compound; space group; case; method; remark; result
Hf₂TaMoS₄Se₄; C2/m, No. 12; -; HSE06+D3(BJ); not the ground state; mean atomic volume 21 Å3/atom
Rb₂SrCd₂S₄; C2/m, No. 12; +1% biaxial strain in the (001) plane; r²SCAN+D3(BJ); -; "strain energy 1.210 meV atom⁻¹; avg. in-plane stress (+ = tension) 0.675 GPa"